Simulation summary

Mo3 Si1 (Pm-3n), Br in an interstitial position, in equilibrium with Br₂ at 1 bar, compound phases excluded | r²SCAN (remark: not checked against measurements; the small cell strains the interstitial, raising its energy) | log10 of the bromine solubility (atoms per host atom) at 100 °C -141.5 | log10 of the bromine solubility (atoms per host atom) at 400 °C -80.6 | log10 of the bromine solubility (atoms per host atom) at 800 °C -52.4
Co1 Si1 (P2₁3), Br in an interstitial position, in equilibrium with Br₂ at 1 bar, compound phases excluded | r²SCAN (remark: not checked against measurements; the small cell strains the interstitial, raising its energy) | log10 of the bromine solubility (atoms per host atom) at 100 °C -155.5 | log10 of the bromine solubility (atoms per host atom) at 400 °C -88.3 | log10 of the bromine solubility (atoms per host atom) at 800 °C -57.2
IrAl (Pm-3m), interstitial Br, under 1 bar each of HBr and H2, if no compound forms | RPBE on rescaled r2SCAN geometries (remark: not checked against measurements; the real crystal is probably full of vacancies, unlike this ideal one; the small cell strains the interstitial, raising its energy) | log10 of the bromine solubility (atoms per host atom) at 100 °C -149.2 | log10 of the bromine solubility (atoms per host atom) at 400 °C -84.8 | log10 of the bromine solubility (atoms per host atom) at 800 °C -54.8
Pd (Fm-3m), Br trapped at a vacancy, vacancies in equilibrium, under 1 bar of Br2, if no compound forms | r²SCAN (remark: not checked against measurements; run without spin, though r2SCAN would give the crystal moments) | log10 of the bromine solubility (atoms per host atom) at 100 °C -19.4 | log10 of the bromine solubility (atoms per host atom) at 400 °C -12.2 | log10 of the bromine solubility (atoms per host atom) at 800 °C -8.8